Calculated properties

1. CaMgSeS (No. 38): LDA (remark: doubtful: the cell and its end members may not have kept one structure) energy of mixing from CaMgS2 and CaMgSe2 in the Cmcm structure 17.24 meV/atom